Within r2SCAN+U, KFeNO₇P in P1̄ is found to have a mean combined spin moment of each Fe atom and the polarization it induces of 5 μ_B.
MgK₂Si₄O₁₀ in P1̄ was studied in HSE, where its computed minimum vertical gap between the valence and conduction bands equals 6.21 eV and its computed band gap with SOC equals 6.16 eV.
Within r²SCAN, Sn₃AgPd₄Sr₂ in P4̄m2 is found to have a DOS at the Fermi level of 0.46 per eV per atom.
Ag3ReCl8 in C222 was studied in r2SCAN+rVV10, where its DOS at the Fermi level equals 0.36 per eV per atom.